Calculated properties

r2SCAN run on Ga7Te10 (space group R32), neutral Ga vacancy (site 3 of 3), 34-atom cell finished: average outward displacement of the defect's nearest neighbors = -0.114 Å, maximum atomic displacement in the host lattice = 1.258 Å
r2SCAN run on MgLa2Zn3In4 (space group No. 115), neutral point defect In_{Zn} (4-fold site), calculated in a cell of 30 atoms finished: average outward displacement of the defect's nearest neighbors = 0.122 Å, maximum atomic displacement in the host lattice = 0.127 Å
r2SCAN run on CdHg2ZnS4 (space group No. 160), neutral point defect V_{S} (next to 3 Cd and 1 Hg), calculated in a cell of 32 atoms finished: average outward displacement of the defect's nearest neighbors = -0.267 Å, maximum atomic displacement in the host lattice = 1.475 Å
r2SCAN run on MnGa2S3Te (space group No. 1), neutral point defect Ga_{Te}, calculated in a cell of 35 atoms finished: average outward displacement of the defect's nearest neighbors = 0.029 Å, maximum atomic displacement in the host lattice = 0.223 Å
r2SCAN run on PdAuSnBi (space group No. 156), neutral point defect Au_{Pd}, calculated in a cell of 36 atoms finished: average outward displacement of the defect's nearest neighbors = 0.064 Å, maximum atomic displacement in the host lattice = 0.084 Å
r2SCAN run on Ta4Nb4CN3 (space group No. 156), neutral point defect C_{N} (site 3 of 3), calculated in a cell of 48 atoms finished: average outward displacement of the defect's nearest neighbors = 0.002 Å, maximum atomic displacement in the host lattice = 0.015 Å
r2SCAN run on MgZnO2 (space group No. 8), neutral point defect V_{O} (site 1 of 6), calculated in a cell of 36 atoms finished: average outward displacement of the defect's nearest neighbors = -0.046 Å, maximum atomic displacement in the host lattice = 0.312 Å
r2SCAN run on V4Fe3Co (space group No. 123), neutral antisite vanadium on the Co sublattice, calculated in a cell of 32 atoms (remark: doubtful) finished: average outward displacement of the defect's nearest neighbors = 0.004 Å, maximum atomic displacement in the host lattice = 0.014 Å
r2SCAN run on HfZrN2 (space group P-6m2), neutral N vacancy, 48-atom cell finished: average outward displacement of the defect's nearest neighbors = 0.036 Å, maximum atomic displacement in the host lattice = 0.085 Å
r2SCAN run on In3Al2N5 (space group No. 166), neutral point defect V_{N} (site 3 of 3), calculated in a cell of 40 atoms finished: average outward displacement of the defect's nearest neighbors = 0.032 Å, maximum atomic displacement in the host lattice = 0.133 Å
r2SCAN run on YRu2Ga2C (space group No. 123), neutral point defect V_{C}, calculated in a cell of 24 atoms finished: average outward displacement of the defect's nearest neighbors = 0.133 Å, maximum atomic displacement in the host lattice = 0.133 Å
r2SCAN run on Mg5Pd (space group No. 157), neutral point defect Mg_{Pd}, calculated in a cell of 72 atoms finished: average outward displacement of the defect's nearest neighbors = 0.108 Å, maximum atomic displacement in the host lattice = 0.112 Å
rVV10 run on Ga2TeSe (space group No. 2), neutral point defect V_{Ga} (site 2 of 4), calculated in a cell of 32 atoms finished: average outward displacement of the defect's nearest neighbors = -0.270 Å, maximum atomic displacement in the host lattice = 1.376 Å
r2SCAN run on Co2AuTe4 (space group I4_1/amd), neutral tellurium antisite on the gold site, periodic cell with 28 atoms finished: average outward displacement of the defect's nearest neighbors = 0.195 Å, maximum atomic displacement in the host lattice = 0.199 Å
r2SCAN run on Mg3CdZn4S8 (space group Cm), neutral S vacancy (site 8 of 8), 32-atom cell finished: average outward displacement of the defect's nearest neighbors = -0.161 Å, maximum atomic displacement in the host lattice = 0.943 Å
r2SCAN run on In5Ga3Te8 (space group No. 139), neutral point defect V_{Te} (next to 1 Ga and 5 In), calculated in a cell of 32 atoms finished: average outward displacement of the defect's nearest neighbors = -0.204 Å, maximum atomic displacement in the host lattice = 1.199 Å
r2SCAN run on Sr2Pd4Ge3Si (space group No. 115), neutral point defect V_{Sr}, calculated in a cell of 30 atoms finished: average outward displacement of the defect's nearest neighbors = -0.031 Å, maximum atomic displacement in the host lattice = 0.096 Å
r2SCAN run on Cu2ZnGeS2Se2 (space group No. 42), neutral point defect V_{S}, calculated in a cell of 32 atoms finished: average outward displacement of the defect's nearest neighbors = 0.330 Å, maximum atomic displacement in the host lattice = 0.600 Å
PBEsol run on Sr2Au3Al4Sb (space group P-4m2), neutral Sr vacancy, 30-atom cell finished: average outward displacement of the defect's nearest neighbors = -0.088 Å, maximum atomic displacement in the host lattice = 1.443 Å
r2SCAN run on Pt7Cu5 (space group No. 25), neutral point defect V_{Pt} (site 5 of 5), calculated in a cell of 36 atoms finished: average outward displacement of the defect's nearest neighbors = -0.054 Å, maximum atomic displacement in the host lattice = 0.062 Å
r2SCAN run on TaWCr2 (space group P4/mmm), neutral Cr vacancy, 32-atom cell finished: average outward displacement of the defect's nearest neighbors = -0.048 Å, maximum atomic displacement in the host lattice = 0.070 Å
PBEsol run on Cd6HgS6Se (space group No. 160), neutral point defect V_{S} (site 2 of 6), calculated in a cell of 42 atoms finished: average outward displacement of the defect's nearest neighbors = -0.395 Å, maximum atomic displacement in the host lattice = 0.814 Å
r2SCAN run on LaNi6Cu6 (space group No. 12), neutral point defect V_{Ni} (10-fold site), calculated in a cell of 26 atoms finished: average outward displacement of the defect's nearest neighbors = -0.018 Å, maximum atomic displacement in the host lattice = 0.112 Å
r2SCAN run on Pd5Au2Ag (space group Pbam), neutral Ag-on-Au antisite, 32-atom cell finished: average outward displacement of the defect's nearest neighbors = -0.001 Å, maximum atomic displacement in the host lattice = 0.011 Å